Simulation summary

beta-Ga₂O₃ in #12, Re-on-Ga substitution (Re_{Ga}), charge +1, spin 3/2, on the Ga site with 6 O at a mean 2.00 Å, about Cs symmetry, nucleus: Ga with 4 O at 1.82 to 1.85 Å, 3.39 Å from the atom with the most spin, mean of 2 alike / PBEsol on HSE06 geometries / quadrupole coupling eQVzz/h of ⁶⁹Ga: -20.5 MHz / net spin on the atom (in its Voronoi cell): 0.008 electrons
GaN, Re-on-Ga substitution (Re_{Ga}), charge +2, spin 1, about C3v symmetry, nucleus: Ga with 4 N at 1.93 to 2.03 Å, 3.27 Å from the atom with the most spin, mean of 3 alike / r²SCAN on HSE06 geometries / quadrupole coupling eQVzz/h of ⁶⁹Ga: 25.8 MHz / net spin on the atom (in its Voronoi cell): 0.015 electrons